Computed values

- (10-12)-oriented Ba6BiAl(BO3)6 surface in P-3m1: band alignment in G0W0 (on r2SCAN's bands) (remark: the crystal distorts in a learned potential) G₀W₀ ionization energy (IE) of the lowest-energy facet 6.01 eV, EA (G0W0, most stable surface) 0.85 eV
- Zn2Be3Ge2Si3N10 in Pmc2_1: HSE06 formation energy from the elements -0.8 eV per atom